We ran HSE03 on a (11-20) thin film of Bi1 Hf1 Sb1 Zr1 (about 10 Å thick, with lead in place of the outermost bismuth) and found that its density of states within about 0.2 eV of the Fermi level is 0.555 states/eV per atom. When Ag1 Cu2 Pd3(10-10) (P-3m1, #164) (t_film = 7.1 Å) is calculated with GGA-PBEsol, the density of states within about 0.2 eV of the Fermi level is 0.713 states/eV per atom. We ran HSEsol on Al1 Ca1 Pt2 Sc1(100) (I-4m2, #119) (t_film = 6.2 Å) and found that its density of states within about 0.2 eV of the Fermi level is 0.382 states/eV per atom. We ran r²SCAN+SOC on Cu1 P2 Pd7 (I4/mmm, #139) (remark: doubtful) and found that its density of states within about 0.2 eV of the Fermi level is 0.474 states/eV per atom.